CoO (100) surface, no adsorbates, reaction Co* + Al(CH3)3(g) → [1 Al in Co's place, with 1 CH3 adsorbed]* + Co(CH3)2(g) at a top Co atom (originally bonded to 5 O), 1.42 nm^2 surface supercell; HSE06-D3(BJ)//r2SCAN+rVV10 (remark: not checked against measurements); ΔE_conv -0.11 eV
CaO (100) surface, no adsorbates, reaction Ca* + WF6(g) → [1 W in Ca's place, with 4 F adsorbed]* + CaF2(g) at a top Ca atom (originally bonded to 5 O), 1.37 nm^2 surface supercell; ωB97M-V//r2SCAN+rVV10 (remark: not checked against measurements); ΔE_conv -3.64 eV
NiO (100) surface, no adsorbates, reaction Ni* + BCl3(g) → [1 B in Ni's place, with 1 Cl adsorbed]* + NiCl2(g) at a top Ni atom (originally bonded to 5 O), 1.38 nm^2 surface supercell; r2SCAN+rVV10 (remark: not checked against measurements); ΔE_conv 0.40 eV
bare MgO(100), reaction Mg* + BF3(g) → [1 B in Mg's place, with 1 F adsorbed]* + MgF2(g) at a top Mg atom (originally bonded to 5 O), 1.41 nm² cell; rev-vdW-DF2//r2SCAN+rVV10 (remark: not checked against measurements); ΔE_conv 2.83 eV
bare rutile SnO2(110), reaction Sn* + SiF4(g) → [1 Si in Sn's place]* + SnF4(g) at a top Sn atom (originally bonded to 5 O), 1.29 nm² cell; ωB97M-V//r2SCAN+rVV10 (remark: not checked against measurements; sensitive to the slab's thickness); ΔE_conv 3.29 eV
uncovered amorphous HfO2 surface, reaction Hf* + 2 Al(CH3)3(g) → [2 Al in Hf's place, with 2 CH3 adsorbed]* + Hf(CH3)4(g) at a top Hf atom (originally bonded to 5 O), 1.19 nm^2 surface supercell; ωB97M-V//r2SCAN+rVV10 (remark: not checked against measurements; one patch of a glass that a learned potential made; the new atom lies far from the old one's site); ΔE_conv -1.18 eV
clean (01-12)-oriented α-Fe2O3 slab, reaction Fe* + TiCl4(g) → [1 Ti in Fe's place, with 1 Cl adsorbed]* + FeCl3(g) at a top Fe atom (originally bonded to 5 O), 1.35 nm^2 surface supercell; r2SCAN+rVV10 (remark: not checked against measurements); ΔE_conv -0.81 eV
bare rutile-phase TiO2(110) slab, reaction Ti* + ZrCl4(g) → [1 Zr in Ti's place]* + TiCl4(g) at a top Ti atom (originally bonded to 5 O), 1.15 nm^2 surface supercell; r2SCAN+rVV10 (remark: not checked against measurements; sensitive to the slab's thickness); ΔE_conv 0.10 eV
bare Cu2O(111), reaction Cu* + WCl6(g) → [1 W in Cu's place, with 5 Cl adsorbed]* + CuCl(g) at a top Cu atom (originally bonded to 1 O), 1.24 nm² cell; RPBE//r2SCAN+rVV10 (remark: not checked against measurements; a state may be metastable; its electronic state is in doubt; the new atom lies far from the old one's site); ΔE_conv -3.90 eV
adsorbate-free In2O3(111) (bixbyite), reaction In* + NbF5(g) → [1 Nb in In's place, with 2 F adsorbed]* + InF3(g) at a top In atom (originally bonded to 5 O), 1.78 nm^2 surface supercell; RPBE//r2SCAN+rVV10 (remark: not checked against measurements); ΔE_conv 0.46 eV
bare monoclinic ZrO2(-111), reaction Zr* + SiF4(g) → [1 Si in Zr's place]* + ZrF4(g) at a top Zr atom (originally bonded to 6 O), 1.33 nm² cell; HSE06-D3(BJ)//r2SCAN+rVV10 (remark: not checked against measurements); ΔE_conv 2.42 eV
bare amorphous Al2O3, reaction Al* + TaCl5(g) → [1 Ta in Al's place, with 2 Cl adsorbed]* + AlCl3(g) at a top Al atom (originally bonded to 3 O), 1.11 nm² cell; HSE06-D3(BJ)//r2SCAN+rVV10 (remark: not checked against measurements; one patch of a glass that a learned potential made); ΔE_conv -1.85 eV